We ran PBE0-D3(BJ)//ωB97X-D3(BJ) on the gas-phase dissociation SnH3(NEt2) → SnH2(NEt2) + H (remark: not checked against measurements) and found that its bond dissociation energy at 0 K is 2.85 eV.